compound & space group & theory & remark & highest Γ-point phonon frequency [cm^-1] \\
\hline
tetragonal Ca$_{2}$Pd$_{2}$Bi & P4/mbm & PET-MAD-S 1.6 (machine-learned potential) & doubtful: it relaxed to a cell whose proportions differ from the given one's by over 8%; without LO-TO splitting & 211 \\
K2PdS2 & Cmc21 & PET-MAD-S 1.6 (machine-learned potential) & without LO-TO splitting & 333 \\
PtAu4Cu5 & P4/mmm & DFT-PBEsol & without LO-TO splitting & 223 \\
hexagonal ZrNi$_{3}$Ge$_{2}$ & P6$_{3}$/mmc & MACE-MPA-0 (machine-learned potential) & without LO-TO splitting & 266 \\
Mg2Rh3Si & Cmmm & PET-OMAD-S (machine-learned potential) & without LO-TO splitting & 373 \\
rhombohedral Ra$_{2}$AsI & R-3m & PET-MAD-S 1.6 (machine-learned potential) & without LO-TO splitting & 133 \\
Y2IrNi & P21/m & PET-OMat-S (machine-learned potential) & without LO-TO splitting & 187 \\
orthorhombic Li$_{3}$ClI$_{2}$ & Imm2 & DFT-PBEsol & without LO-TO splitting & 361 \\
Hf6AlAs2 & P-62m & SevenNet-l3i5 (machine-learned potential) & without LO-TO splitting & 348 \\
TaCo2NiSi5 & P3m1 & PET-OMat-S (machine-learned potential) & without LO-TO splitting & 376 \\
ScBiO4 & P2/c & MACE-MPA-0+D3(BJ) (machine-learned potential) & without LO-TO splitting & 613 \\
tetragonal Y$_{5}$Sc$_{4}$In$_{4}$ & I4/m & DFT-PBEsol & without LO-TO splitting & 222 \\
Ti4VFe5 & P4/mmm & PET-OMat-S (machine-learned potential) & without LO-TO splitting & 357 \\
rhombohedral VMo$_{6}$ & R-3m & SevenNet-l3i5 (machine-learned potential) & without LO-TO splitting & 217 \\
tetragonal Hf$_{2}$TaRu & P4/mmm & PET-MAD-S 1.6 (machine-learned potential) & without LO-TO splitting & 179 \\
cubic MgCuP & F-43m & PET-OMat-S (machine-learned potential) & without LO-TO splitting & 320 \\
orthorhombic Sc$_{3}$RhGaAl$_{2}$Sn$_{2}$ & Amm2 & PET-OMat-S (machine-learned potential) & without LO-TO splitting & 330 \\
tetragonal FeAu$_{4}$ & I4/mmm & DFT-PBEsol & without LO-TO splitting & 224 \\
ZrTiPd & P4/nmm & PET-OMAD-S (machine-learned potential) & doubtful: it relaxed to a cell whose proportions differ from the given one's by over 8%; without LO-TO splitting & 294 \\
monoclinic Ca$_{5}$MnP$_{4}$ & Cm & MACE-MPA-0 (machine-learned potential) & not the ground state; without LO-TO splitting & 260 \\
tetragonal Mg$_{2}$ScZn & I4/mmm & DFT-PBEsol & without LO-TO splitting & 259 \\
monoclinic Y$_{2}$Rh$_{2}$Zn & C2/c & DFT-PBEsol & without LO-TO splitting & 237 \\
tetragonal Rh$_{2}$CuAl$_{3}$ & P4/mmm & DFT-PBEsol & without LO-TO splitting & 377 \\
rhombohedral Pd$_{2}$Ni$_{3}$ & R-3m & DFT-PBEsol & without LO-TO splitting & 292 \\
tetragonal ordered RuGe$_{0.25}$Si$_{0.75}$ & P4/mmm & PET-OMat-S (machine-learned potential) & without LO-TO splitting & 466 \\
monoclinic Cu$_{2}$HgSiSSe$_{3}$ & Cm & SevenNet-l3i5 (machine-learned potential) & without LO-TO splitting & 443 \\
rhombohedral Sc$_{2}$Pd$_{3}$Sn$_{2}$ & R3m & DFT-PBEsol & without LO-TO splitting & 230 \\
orthorhombic Au$_{2}$Ag$_{3}$Cu$_{2}$ & Cmmm & PET-OMAD-S (machine-learned potential) & without LO-TO splitting & 239 \\
monoclinic Sc$_{5}$ZrP$_{6}$ & C2/m & PET-OMat-S (machine-learned potential) & without LO-TO splitting & 344 \\
rhombohedral ordered Mg$_{0.4}$Cd$_{0.6}$S$_{0.2}$Se$_{0.8}$ & R3m & PET-MAD-S 1.6 (machine-learned potential) & without LO-TO splitting & 337 \\
rhombohedral BaPd$_{2}$Ge & R-3m & DFT-PBEsol & without LO-TO splitting & 205 \\
tetragonal Zr$_{8}$Bi & I4/mmm & SevenNet-l3i5 (machine-learned potential) & without LO-TO splitting & 178 \\